We ran vdW-DF on LuScV<sub>2</sub>O<sub>8</sub> (lutetium scandium vanadium oxide) (I-4) (remark: doubtful: it includes the strain energy of another functional's geometry) and found that its energy of mixing ΔE<sub>mix</sub> (reference states: ScVO<sub>4</sub> and LuVO<sub>4</sub>, both in space group I41/a) is 6.809 meV per atom.